Computed values

Formula, Space group, System, Functional, Remark, Result
Sc3PtGa2Al3, "P-62m, no. 189", "(10-10)-oriented surface, 5.8 Å thin film", HSE06, doubtful: it includes the strain energy of another functional's geometry, surface energy γ 1.8 J/m2
CaBi, P63/mmc, "(10-10) surface, 16.8 Å film", PBEsol, -, surface energy γ 0.6 J/m2
Pb3SnSeTe3, "R3m, no. 160", "Sb-on-Te substitution (Sb(Te)) (site 1 of 3), 1/12 substitution", HSE06, "doubtful: the cells may differ in a second way, such as a distortion that only some of them made, so their differences needn't come from the stated change", calculated largest energy gap near the Fermi level 0.625 eV
MgRh3In2, P4/mmm, "Cd substituting for In, 1 in 8", PBEsol, -, DOS near E_F (about ±0.4 eV) 0.330 states/eV per atom
W2RuNi, -, "(100) thin film, thickness ≈ 8 Å, indexed as {110} in the underlying tetragonal cell, Ir substituted for the outermost Ni", PBEsol, -, mean nearest-neighbour distance 2.632 Å; out-of-plane distance between the outermost atoms 5.687 Å; shortest interatomic distance between a substituted site and the remainder of the film 2.679 Å
Zr2CuTe4, "I41/amd, no. 141", "Li-on-Cu substitution (Li(Cu)), 1/4 substitution", HSEsol, -, DOS near E_F (about ±0.4 eV) 0.408 states/eV per atom
CsKO8Br2, "R-3m, no. 166", -, PBEsol, -, compression modulus 14 GPa
OsTlO3, "R-3, no. 148", -, r2SCAN, -, volume per atom 17 Å³/atom
Hf2CrB6, "P6/mmm, no. 191", "(10-10)-oriented surface, 13.8 Å thin film", SevenNet-0 (machine-learned potential), -, surface energy γ 2.9 J/m2
Mo3S3I, "R-3, no. 148", "Se-on-I substitution (Se(I)), 1/4 substitution", HSE06, -, substitution energy E_sub 0.1 eV
HfTi2Se, Cmcm, -, MACE-MPA-0 (machine-learned potential), -, lowest zone-center optical phonon frequency (negative if imaginary) 68.32 1/cm
Ba4PoI4, "C2/m, no. 12", "(001)-oriented surface, 10.4 Å thin film", PET-MAD-S 1.6 (machine-learned potential), -, surface energy γ 0.2 J/m2
Ca2PtO4, "Pbam, no. 55", "(100)-oriented surface, 11.4 Å thin film", SCAN+rVV10, doubtful: it includes the strain energy of another functional's geometry, surface energy γ 2.2 J/m2
Ni2C, "I4/mcm, no. 140", -, r2SCAN, -, a-axis lattice constant 4.701 Å; c-axis lattice parameter 4.698 Å; density 8.277 g/cm3; mean nearest-neighbour distance 2.069 Å; average distance from C to its 10 nearest neighbors 2.125 Å
Fe2Pd3Ni, "C2/m, no. 12", "(100)-oriented surface, 7.9 Å thin film", r2SCAN, -, total magnetic moment per atom 1.4 Bohr magnetons per atom
ordered Hf0.2Ti0.8N, "I4/mmm, no. 139", "(110)-oriented surface, 4.3 Å thin film", r2SCAN, -, vacuum work function 2.6 eV
Ra2PbTeO6, "Fm-3m, no. 225", "Al-on-Pb substitution (Al(Pb)), 1/4 substitution", r2SCAN, doubtful, substitution energy E_sub -0.7 eV
Ga2TeSe, -, sheet, r²SCAN+D3(BJ), -, ionization energy 5.7 eV
TiTaW6, "P4/mmm, no. 123", "Bi-on-Ta substitution (Bi(Ta)), 1/4 substitution", r²SCAN+SOC, -, DOS near E_F (about ±0.4 eV) 0.557 states/eV per atom
YRhF6, "R-3, no. 148", -, PBEsol+DMFT, -, largest paramagnetic-state d-shell local moment at long times 0.000 Bohr magnetons; largest instantaneous d-shell magnetic moment 0.780 Bohr magnetons
LaZnGa3, "P21/m, no. 11", "(001)-oriented surface, 22.8 Å thin film", HSE06, -, calculated energy gap 0.0 eV
fergusonite LaNbO4, "C2/c, no. 15", "Ca-on-La substitution (Ca(La)), 1/4 substitution", r2SCAN, -, a-axis lattice constant 7.320 Å; cell length b 11.43 Å; c-axis lattice parameter 5.175 Å; ⟨d⟩ from the doped site to its 8 NNs 2.483 Å; relative change in mean atomic volume -1.780 %
VTaC2, "C2/m, no. 12", "(100)-oriented surface, 6.5 Å thin film", HSE06, -, vacuum work function 3.7 eV
Mg2Zn2TeSe3, "Cm, no. 8", -, PBEsol, -, a-axis lattice constant 7.221 Å; cell length b 4.172 Å; c-axis lattice parameter 13.87 Å; density 4.389 g/cm3; mean nearest-neighbour distance 2.506 Å; average distance from Te to its 4 nearest neighbors 2.643 Å
KReBr6, "R-3, no. 148", "Mn-on-Re substitution (Mn(Re)), 1/4 substitution", BLYP, doubtful, total spin moment m_s of the cell 8.118 Bohr magnetons; max. atomic spin moment m_s 3.032 Bohr magnetons
MgPd7Sb2As2, "C2/m, no. 12", "(001)-oriented surface, 15.0 Å thin film", r2SCAN, -, DOS near E_F (about ±0.2 eV) 0.467 states/eV per atom
Ir2PdSi2, "P4/mbm, no. 127", -, HSE12, -, DOS near E_F (about ±0.4 eV) 0.237 states/eV per atom
Nb4IrPd3Si4, "Pm, no. 6", "neutral C interstitial (C(i)), 24-atom simulation cell", r2SCAN, -, DOS near E_F (about ±0.4 eV) 0.489 states/eV per atom
Hf4MoPd, P4/mmm, "(110) surface, 11.7 Å film", optB88-vdW, doubtful: it includes the strain energy of another functional's geometry, surface energy γ 2.0 J/m2
ZrNi2Si2, "I4/mmm, no. 139", "Sb-on-Si substitution (Sb(Si)), 1/10 substitution", r²SCAN+SOC, doubtful: it includes the strain energy of another functional's geometry, substitution energy E_sub 1.7 eV
NaFeO6I, "P312, no. 149", "(11-20)-oriented surface, 10.0 Å thin film", vdW-DF2, doubtful: it includes the strain energy of another functional's geometry, surface energy γ 0.8 J/m2
Ba2Cu4Zn5, "C2/m, no. 12", "(100)-oriented surface, 5.1 Å thin film", SevenNet-l3i5 (machine-learned potential), -, surface energy γ 0.6 J/m2